Calculated properties

Calculations on a (100)-oriented surface of monoclinic aluminum niobate (11.6 Å slab) with HSE06@PBE yield an ionisation energy of 9.0 eV.
Calculations on a (100)-oriented surface of Cd5 Se3 Te2 in No. 44 (6.8 Å slab) with PBE yield an ionisation energy of 5.5 eV.